DFT results

We ran rev-vdW-DF2 on SiOC(CH$_3$)(CHC(CH$_3$)(O))(ads) on Rh(111) and found that its shortest bond from adsorbate C to surface Rh is 2.18 Å, its shortest bond from adsorbate O to surface Rh is 2.06 Å, its shortest bond from adsorbate Si to surface Rh is 2.26 Å, its longest C-C bond length within the adsorbate is 1.51 Å, its longest C-O bond length within the adsorbate is 1.42 Å and its O-Si bond length within the adsorbate is 1.69 Å.